Computed values

Q: What does rev-vdW-DF2 give for gaseous Ag2(thd)2(PEt3)2 (from the crystal with space group P-1, Z = 2 per primitive cell)?
A: The harmonic frequency of the softest vibrational mode is 6 cm-1.

Task: estimate the rev-vdW-DF2 result for gaseous Ga2(C3H7S)6 (C3H7S has SMILES CC(C)[S-]) (from the crystal with space group P-1, 1 formula unit per primitive cell, hypothetical packing copied from the Al analogue, an ordered model of a disordered crystal).
Answer: harmonic frequency of the softest vibrational mode 9 cm-1